Compound & Case & Functional & Remark & Result \\
\hline
gaseous TiCl2I & name: dichloroiodotitanium & ωB97M-V//ωB97X-D3(BJ) & - & Ti(3d) character of the hole left by vertical ionisation 81 %; Ti(4s) character of the hole left by vertical ionisation 9 %; fraction of the vertically ionized orbital outside the occupied free-atom shells 6 %; √⟨r²⟩ of the orbital emptied upon vertical ionization 1.1 Å \\
gaseous TiCp(OH)2 & name: (cyclopentadienyl)dihydroxotitanium & ωB97M-V//ωB97X-D3(BJ) & - & Ti(3d) character of the hole left by vertical ionisation 84 %; Ti(4s) character of the hole left by vertical ionisation 8 %; fraction of the vertically ionized orbital outside the occupied free-atom shells 5 %; √⟨r²⟩ of the orbital emptied upon vertical ionization 1.2 Å \\
gaseous Ti(OMe) & name: methoxotitanium & ωB97M-V//ωB97X-D3(BJ) & a ground state's spin is unsure & Ti(3d) character of the hole left by vertical ionisation 88 %; fraction of the vertically ionized orbital outside the occupied free-atom shells 6 %; √⟨r²⟩ of the orbital emptied upon vertical ionization 1.1 Å \\
gaseous TiClBr2 & name: dibromochlorotitanium & ωB97M-V//ωB97X-D3(BJ) & - & Ti(3d) character of the hole left by vertical ionisation 80 %; Ti(4s) character of the hole left by vertical ionisation 10 %; fraction of the vertically ionized orbital outside the occupied free-atom shells 6 %; √⟨r²⟩ of the orbital emptied upon vertical ionization 1.1 Å \\
gaseous TiH3 & name: titanium trihydride & ωB97M-V//ωB97X-D3(BJ) & - & Ti(3d) character of the hole left by vertical ionisation 71 %; Ti(4s) character of the hole left by vertical ionisation 17 %; H(1s) character of the hole left by vertical ionisation 6 %; fraction of the vertically ionized orbital outside the occupied free-atom shells 5 %; √⟨r²⟩ of the orbital emptied upon vertical ionization 1.2 Å \\
gaseous Ti(SiMe3)Cl3 & name: trichloro(trimethylsilyl)titanium & ωB97M-V//ωB97X-D3(BJ) & - & Ti(3d) character of the hole left by vertical ionisation 47 %; Si(3p) character of the hole left by vertical ionisation 26 %; C(2p) character of the hole left by vertical ionisation 9 %; Ti(4s) character of the hole left by vertical ionisation 6 %; H(1s) character of the hole left by vertical ionisation 5 %; fraction of the vertically ionized orbital outside the occupied free-atom shells 4 % \\
gaseous TiCl2Br & name: bromodichlorotitanium & ωB97M-V//ωB97X-D3(BJ) & - & Ti(3d) character of the hole left by vertical ionisation 80 %; Ti(4s) character of the hole left by vertical ionisation 10 %; fraction of the vertically ionized orbital outside the occupied free-atom shells 6 %; √⟨r²⟩ of the orbital emptied upon vertical ionization 1.1 Å \\
gaseous TiMeF & name: fluoro(methyl)titanium & ωB97M-V//ωB97X-D3(BJ) & - & Ti(3d) character of the hole left by vertical ionisation 47 %; Ti(4s) character of the hole left by vertical ionisation 44 %; fraction of the vertically ionized orbital outside the occupied free-atom shells 5 %; √⟨r²⟩ of the orbital emptied upon vertical ionization 1.6 Å \\
gaseous TiF2(NH2) & name: amidodifluorotitanium & ωB97M-V//ωB97X-D3(BJ) & - & Ti(3d) character of the hole left by vertical ionisation 75 %; Ti(4s) character of the hole left by vertical ionisation 16 %; fraction of the vertically ionized orbital outside the occupied free-atom shells 5 %; √⟨r²⟩ of the orbital emptied upon vertical ionization 1.2 Å \\
gaseous TiCl3 & name: titanium trichloride & ωB97M-V//ωB97X-D3(BJ) & - & Ti(3d) character of the hole left by vertical ionisation 79 %; Ti(4s) character of the hole left by vertical ionisation 10 %; Cl(3p) character of the hole left by vertical ionisation 4 %; fraction of the vertically ionized orbital outside the occupied free-atom shells 6 %; √⟨r²⟩ of the orbital emptied upon vertical ionization 1.1 Å \\
gaseous TiCl2(NEtMe) & name: dichloro(ethylmethylamido)titanium & ωB97M-V//ωB97X-D3(BJ) & - & Ti(3d) character of the hole left by vertical ionisation 80 %; Ti(4s) character of the hole left by vertical ionisation 12 %; fraction of the vertically ionized orbital outside the occupied free-atom shells 5 %; √⟨r²⟩ of the orbital emptied upon vertical ionization 1.2 Å \\